DFT results

PBE gives tetragonal HfNbZr<sub>2</sub>O<sub>8</sub> (I-42m) (remark: doubtful) an average DOS within approximately ±0.4 eV of the Fermi level of 0.339 states/eV per atom. AM05 gives monoclinic B<sub>6</sub>N<sub>5</sub>Sb (Cm) an average DOS within approximately ±0.4 eV of the Fermi level of 0.151 states/eV per atom. PBEsol predicts that cubic Ta<sub>3</sub>Ni<sub>2</sub>Si (Fd-3m) (at a pressure of 2.5 GPa) (remark: doubtful: the average over energy may be far from the value at the Fermi level itself, and can even change the other way) has an average DOS within approximately ±0.4 eV of the Fermi level of 0.833 states/eV per atom. PBEsol gives L10 MnNi (P4/mmm) (at a pressure of 9 GPa) (remark: doubtful: the run may have ended in a false, metastable or unconverged electronic or spin state) an average DOS within approximately ±0.4 eV of the Fermi level of 0.952 states/eV per atom and a maximum atom-resolved spin moment of 2.691 Bohr magnetons. PBEsol gives monoclinic Ti<sub>3</sub>PtSi<sub>4</sub> (P2<sub>1</sub>/m) an average DOS within approximately ±0.4 eV of the Fermi level of 0.516 states/eV per atom. rev-vdW-DF2 gives Cd2SSe (P4/mmm) (remark: doubtful) an average DOS within approximately ±0.4 eV of the Fermi level of 0.130 states/eV per atom. PBE predicts that orthorhombic CuGe<sub>2</sub>N<sub>3</sub> (Cmc2<sub>1</sub>) (-1.6% (001) biaxial strain) has an average DOS within approximately ±0.4 eV of the Fermi level of 0.039 states/eV per atom, a strain energy of 6.748 meV per atom and a mean biaxial stress (tension positive) of -5.351 GPa. PW91 predicts that monoclinic Mn<sub>2</sub>IrPd (C2/m) has an average DOS within approximately ±0.4 eV of the Fermi level of 0.896 states/eV per atom and a maximum atom-resolved spin moment of 3.421 Bohr magnetons. revTPSS gives ReMo$_3$S$_8$ (Imm2) (pressurized to 1 GPa) an average DOS within approximately ±0.4 eV of the Fermi level of 0.238 states/eV per atom. PBE+D3(BJ)-ATM+SOC gives trigonal HfZrVN<sub>3</sub> (P3m1) (remark: doubtful) an average DOS within approximately ±0.4 eV of the Fermi level of 0.512 states/eV per atom. PBE gives monoclinic Pd<sub>3</sub>PtNi<sub>8</sub> (C2/m) an average DOS within approximately ±0.4 eV of the Fermi level of 1.480 states/eV per atom, a spin polarization near the Fermi level of -59.32 % and a maximum atom-resolved spin moment of 0.746 Bohr magnetons. rev-vdW-DF2 predicts that trigonal W<sub>2</sub>MoNbS<sub>8</sub> (P3m1) (remark: doubtful) has an average DOS within approximately ±0.4 eV of the Fermi level of 0.188 states/eV per atom. PBEsol predicts that trigonal TaSiC<sub>2</sub> (P3m1) (at a pressure of 6 GPa) has an average DOS within approximately ±0.4 eV of the Fermi level of 0.303 states/eV per atom. PBE+D3(BJ) gives trigonal Ta<sub>4</sub>MoS<sub>8</sub> (P-3m1) (ε = +2.25% along [0001], all other strain components zero) an average DOS within approximately ±0.4 eV of the Fermi level of 0.487 states/eV per atom, a strain energy of 1.641 meV per atom and a uniaxial stress σ (positive in tension) of 1.402 GPa. SCAN gives MnFeCoPd (P4mm) an average DOS within approximately ±0.4 eV of the Fermi level of 0.690 states/eV per atom, a spin polarization near the Fermi level of -10.85 % and a maximum atom-resolved spin moment of 3.714 Bohr magnetons. r2SCAN gives Ta3Ir2Co6Al (Cm) an average DOS within approximately ±0.4 eV of the Fermi level of 1.058 states/eV per atom. PBE predicts that orthorhombic NaFeMnO<sub>4</sub> (Imma) (uniaxial strain ∥ [001]: +0.75%) has an average DOS within approximately ±0.4 eV of the Fermi level of 0.359 states/eV per atom, a spin polarization near the Fermi level of -9.88 %, a maximum atom-resolved spin moment of 3.824 Bohr magnetons, a strain energy of 0.173 meV per atom and a uniaxial stress σ (positive in tension) of 0.507 GPa. r2SCAN gives trigonal Nb<sub>8</sub>Al<sub>2</sub>C<sub>3</sub>N<sub>3</sub> (P-3m1) an average DOS within approximately ±0.4 eV of the Fermi level of 0.384 states/eV per atom. LDA predicts that Ti4NiCu3Al4 (Pm) (+1.5% biaxial strain in the (001) plane) has an average DOS within approximately ±0.4 eV of the Fermi level of 1.085 states/eV per atom, a spin polarization near the Fermi level of 1.32 % and a maximum atom-resolved spin moment of 0.453 Bohr magnetons. PBE predicts that trigonal NbWCN (P3m1) has an average DOS within approximately ±0.4 eV of the Fermi level of 0.407 states/eV per atom. PBE gives Ta3WSi2 (C2) (+3.6% shear strain between [001] and [010]) an average DOS within approximately ±0.4 eV of the Fermi level of 0.631 states/eV per atom, a strain energy of 7.428 meV per atom and a shear stress τ of 4.277 GPa. r2SCAN predicts that InAl2B3N6 (P-6m2) has an average DOS within approximately ±0.4 eV of the Fermi level of 0.053 states/eV per atom. PBEsol gives rhombohedral ZrTa<sub>6</sub>C<sub>7</sub> (R-3m) an average DOS within approximately ±0.4 eV of the Fermi level of 0.295 states/eV per atom, a Hill shear modulus of 227.2 GPa, a modulus of elasticity (Hill average) of 553.7 GPa, a stiffness matrix element C11 of 616.9 GPa, a stiffness matrix element C12 of 161.1 GPa and a stiffness matrix element C13 of 205.0 GPa. RPBE gives tetragonal Ir<sub>5</sub>Sn<sub>7</sub> (I4mm) (remark: doubtful) an average DOS within approximately ±0.4 eV of the Fermi level of 0.366 states/eV per atom. GFN1-xTB (tight binding) predicts that monoclinic Si<sub>7</sub>C (C2/m) ((001) biaxial strain, ε<sub>∥</sub> = +2.25%, ε<sub>⊥</sub> = 0) has an average DOS within approximately ±0.4 eV of the Fermi level of 0.116 states/eV per atom. WC gives tetragonal NbNi<sub>9</sub>Al<sub>2</sub> (P4/mmm) (uniaxial strain ∥ [100]: +0.75%) (remark: doubtful) an average DOS within approximately ±0.4 eV of the Fermi level of 0.502 states/eV per atom. PW91 predicts that hexagonal Pt<sub>6</sub>Au<sub>5</sub>Zn (P-6m2) (-1.6% (10-10) biaxial strain) has an average DOS within approximately ±0.4 eV of the Fermi level of 0.515 states/eV per atom. vdW-DF-C09 gives orthorhombic GaIn<sub>2</sub>Sb<sub>3</sub> (Cmcm) an average DOS within approximately ±0.4 eV of the Fermi level of 0.540 states/eV per atom. PBEsol predicts that W3ZrSe8 (Pmm2) has an average DOS within approximately ±0.4 eV of the Fermi level of 0.323 states/eV per atom. PBE+D3(BJ) gives Te (P4/mmm) an average DOS within approximately ±0.4 eV of the Fermi level of 0.586 states/eV per atom and an energy difference ΔE with respect to the P3121 phase of 23.71 meV per atom. PBEsol predicts that Sn5Cu3O8 (P4mm) (-0.75% biaxial strain in the (001) plane) has an average DOS within approximately ±0.4 eV of the Fermi level of 0.282 states/eV per atom. GFN1-xTB (tight binding) gives orthorhombic TaW<sub>2</sub>MoS<sub>8</sub> (Pmm2) (shear strain of +6.75% between the [100] and [001] directions) an average DOS within approximately ±0.4 eV of the Fermi level of 0.279 states/eV per atom, a strain energy of 16.24 meV per atom and a shear stress τ of 4.560 GPa.